Computed values

r2SCAN-D4//ωB97X-D3(BJ) run on post-reaction complex for the gas-phase ligand metathesis HfH₂(CH₃O)₂ + SiH₄ → HfH₃(CH₃O) + SiH₃OCH₃, singlet spin state (remark: not checked against measurements) finished: enthalpy change from the free reactants at 298 K = 38.3 kJ/mol
DFT (r2SCAN) run on In-Ga-Zn oxide (amorphous, 5:1:6 metal atomic ratio), O atom (bonded to 1 In, 1 Ga and 1 Zn; 2.89 Å from the defect) (the lower in shift of 2 such) at an O vacancy (charge 0; the missing O was bonded to 4 Zn; nearest metals Zn at 1.6 Å, Zn at 1.6 Å, Zn at 1.7 Å, Zn at 2.1 Å and Ga at 3.5 Å) (remark: not checked against measurements; a learned potential made the glass; with the core hole its sign may differ) finished: initial-state chemical shift of the O 1s binding energy from its mean in the defect-free film = -0.37 eV, initial-state ΔBE(O 1s) vs. the same atom without the defect = -0.24 eV
CCSD(T)//ωB97X-D3(BJ) run on gas-phase dissociation La(SiMe3)Cl2 → LaCl2 + SiMe3 (remark: not checked against measurements) finished: bond cleavage energy at 0 K = 2.38 eV
r2SCAN+rVV10 run on Mg_3/h-BN monolayer, most favorable stacked or standing-up configuration finished: closest Mg···Mg contact within the cluster = 3.24 angstrom, minimum distance to surface N atoms = 3.87 angstrom, Bader charge transfer from the cluster to the support (positive when the cluster loses electrons) = 0.10 e, cluster-projected net spin moment, Hirshfeld scheme = 0.0 Bohr magnetons, adhesion energy relative to the free cluster frozen in its supported geometry (positive = bound) = 0.28 eV
r2SCAN+rVV10 run on individual platinum atom adsorbed on the (110) surface of copper under an equibiaxial compressive strain of 3% (remark: this method missed its lab check on metal adatoms; the adatom is metastable, as it's lower once it enters or rearranges the surface) finished: adsorption energy referenced to the isolated gas-phase atom (negative if bound) = -5.856 eV
hybrid DFT (HSE06) run on H_i near the Al₂O₃/In₀.₅Ga₀.₅As(110) interface, 0.1 Å into the amorphous Al2O3 from interface 2, the lower (110) face of In0.5Ga0.5As against Al2O3, bonded to 1 As at charge +1, bonded to 1 As at charge -1 (remark: one site in one model; one charge is only metastable; this method missed its lab check; includes rebonding) finished: defect level above the In₀.₅Ga₀.₅As VBM for a change of charge from 0 to +1 with atoms frozen in the initial-state geometry = 0.85 eV, reorganization energy in the final charge state, q = 0 → +1 = 0.53 eV, ΔQ = (Σ m_i ΔR_i²)^½ between charge states +1 and 0 = 10.4 amu^½ Å
PBEsol ΔSCF on r2SCAN+rVV10 geometries run on bare Si(111), with adatoms and rest atoms (2×2), B atom (in BCl2; bonded to 2 Cl, and to Si of the surface) of reacted BCl3 (split into BCl2 (on Si) and Cl (on Si)), 0.65 nm⁻² coverage (remark: its lab check passed, but had no case like this; the real surface's full reconstruction is left out; other products may be lower; less sure, as electrons probably drifted into a level that the hole pulls down) finished: B 1s core-level binding energy (CLBE, from the surface's pre-adsorption vacuum level, aligned to one measured peak) = 195.91 eV
hybrid DFT (HSE06) run on near-interface interstitial H atom in the pseudomorphic In₀.₅Ga₀.₅P-on-GaAs(001) stack, 5.3 Å deep on the In₀.₅Ga₀.₅P side of interface 1, q = +1 bonds to 1 P, q = -1 bonds to 1 Ga (remark: one site in one model; a metastable level; its depth differs with its charge; this method missed its lab check) finished: (0/-1) charge transition level above the VBM of In₀.₅Ga₀.₅P = 0.90 eV, trap depth below the In₀.₅Ga₀.₅P conduction band edge, 0/-1 transition = 0.86 eV
HSE06 on r2SCAN geometries run on InP (space group F-43m), interstitial Be at the P core of the 90° Shockley partial, Burgers vector 1/6⟨112⟩, line along ⟨110⟩, glide plane (111), core structure: glide set, with the double-period reconstruction, one defect per 16.7 Å of line (remark: not checked against measurements) finished: stable q (core site, E_F − E_V = E_g/2) = 0.00 e, ground-state charge of the defect in bulk material away from the dislocation, E_F at the middle of the band gap = 2 e, Fermi level above the bulk VBM at which the defect at the core changes between charge states 0 and -2 = 0.76 eV
harmonic transition-state theory on RPBE//rev-vdW-DF2 run on CoH(PF₃)₄(a) → CoH(PF₃)₃(a) + PF₃(a) on the cobalt (0001) surface (remark: it probably has a faster way to split; the saddle is mainly another motion than the bond's breaking) finished: log10 of the reverse rate constant in s⁻¹ at 300 °C, per site at unit coverages = -6.8, log10 of the reaction probability per incident gas molecule at 300 °C = -17.4
r2SCAN+rVV10 run on shorted SrRuO₃(001)/PbTiO₃(001)/SrRuO₃(001) MFM stack (tetragonal P4mm ferroelectric, RuO₂ electrode termination), 17-cation-plane film, PbO termination, cubic perovskite SrRuO₃ electrodes coherently strained to the film, sharp single-domain model, top terminal cation plane fully Ca-substituted, polarization pointing down, away from the top interface (remark: the same calculation in HSE06 missed its lab check; sensitive to spin; a band edge is near the Fermi level in r2SCAN+rVV10, so carriers may spill into the film) finished: electron SBH at the interface on the tail side of the polarization vector = 1.54 eV, electron injection barrier at the electrode to which the polarization points = 0.12 eV, p-type Schottky barrier with polarisation pointing away from the interface = 0.42 eV, p-type Schottky barrier with polarisation pointing towards the interface = 1.84 eV
LAK on r2SCAN geometries run on a-In-Ga-O (cation ratio In:Ga = 3:1), In atom (bonded to 6 O; 3.71 Å from the defect) at an O vacancy (charge +2; the missing O was bonded to 2 In and 2 Ga; nearest metals Ga at 2.3 Å, In at 2.3 Å, Ga at 2.4 Å, In at 2.6 Å and Ga at 3.4 Å) (remark: such values missed their lab check, which had only other elements; a learned potential made the glass; includes a lasting rearrangement of the glass) finished: ¹¹⁵In quadrupolar coupling constant C_Q = -175 MHz
r2SCAN+rVV10 run on β-Si₃N₄(0001) with surface densities of 6.0 nm⁻² for NH₂ and 6.0 nm⁻² for NH, loss peak (mostly the antisymmetric Si-N stretch of N bonded to Hf and two Si) in the infrared difference spectrum (after less before, reacting groups only, field normal to the surface, 20 cm-1 line width) of the step N-H* + N-HfCl3* → (N)2HfCl2* + HCl (earlier: HfCl4 binds at N-H and loses Cl as HCl), 1.5 nm² supercell (remark: not checked against measurements; the product may have lower forms) finished: I_IR lost per cell (one line of equal height) = 54 km/mol
r2SCAN+rVV10 run on a Ge dangling bond (backed by two Ge and one O) near the interface of HfO2 on Ge(001), 0.4 Å into the Ge from interface 2, the lower (001) face of Ge against HfO2, total charge 0, reaction: Ge-H + H2O → Ge-OH + H2 (remark: one path at one site in one model; an end point may not be fully relaxed; may include a change elsewhere in the stack; the path dips below its start; not checked against measurements) finished: reaction energy ΔE_r (E_FS − E_IS) = -0.22 eV
RPBE run on adsorbed Mo monomer on a pseudomorphic Pd double layer on W(110) (remark: not checked against measurements; the adatom is metastable, as it's lower once it enters or rearranges the surface; it may sink or react before it hops; probably depends on the cell's size; the added element's arrangement is assumed) finished: lowest hopping diffusion barrier = 0.609 eV
HSE06 on r2SCAN geometries run on In-Ga-Zn oxide (amorphous, 4:1:1 metal atomic ratio), H on metal at an O vacancy holding two H (charge +2) (remark: such values missed their lab check, which had only other elements; a learned potential made the glass; some sites aren't minima in HSE06; some sites include a lasting rearrangement of the glass) finished: arithmetic mean of the ²H C_Q magnitudes at 7 sites = 0.030 MHz, minimum magnitude of the ²H quadrupolar coupling constant C_Q over 7 sites = 0.018 MHz, maximum magnitude of the ²H quadrupolar coupling constant C_Q over 7 sites = 0.051 MHz, 1σ variation over 7 sites in the unsigned ²H NMR quadrupolar coupling C_Q = 0.011 MHz, size of the quadrupole coupling C_Q of ²H, mean over the 3 sites where it's bonded to 2 In = 0.035 MHz, size of the quadrupole coupling C_Q of ²H, mean over the 3 sites where it's bonded to 3 In = 0.030 MHz